Simulation summary

Within RPBE//rev-vdW-DF2, the reaction Rh(CH2CHCH2)(CO)2* + O* → Rh(CH2CHCH2)(CO)* + CO2* on Rh(111) precovered with 7.9 O per nm² (1.01 nm² cell) (remark: the layer rearranges into a higher form than its reference, and a lower one may exist; the search may have missed a lower arrangement of the layer; the clean surface's value is doubtful) is found to have a TS energy shift, covered minus clean surface, gas-referenced of 2.37 eV.

Within rev-vdW-DF2, the reaction Ru(CH2CHCHCH2)(PhEt)* + O* → Ru(CH2CHCHCH)(PhEt)* + OH* on Ru(10-15) precovered with 5.9 O per nm² (1.69 nm² cell, PhEt: ethylbenzene) (remark: this method missed its lab check on clean surfaces' barriers; the layer rearranges into a higher form than its reference, and a lower one may exist; the search may have missed a lower arrangement of the layer; the clean surface's cell may differ in width) is found to have a TS energy shift, covered minus clean surface, gas-referenced of 1.39 eV.

bond cleavage in HCOOH* yielding COOH* and H* on the (111) facet of Ir after preadsorption of 1.9 C5H4Et per nm² (lateral cell area: 1.61 nm²) was studied in optB88-vdW//rev-vdW-DF2 (remark: the same calculation in rev-vdW-DF2 missed its lab check on clean surfaces' barriers; it binds differently on the clean surface; the clean surface's cell may differ in width), where its TS energy shift, covered minus clean surface, gas-referenced equals -0.05 eV.

bond scission in HCOOH* to give HCO* and OH* on Mo(321) with a pre-existing (CH3)3CN adlayer of density 3.0 nm⁻² (lateral cell area: 1.67 nm²) was studied in optB88-vdW//rev-vdW-DF2 (remark: the same calculation in rev-vdW-DF2 missed its lab check on clean surfaces' barriers; the layer has a lower arrangement that the search missed; counts from the reactant's rearranged layer; the top may be too high, as its layer is in a higher form than the reactant's; the search may have missed a lower arrangement of the layer; the clean surface's cell may differ in width), where its TS energy shift, covered minus clean surface, gas-referenced equals 0.44 eV.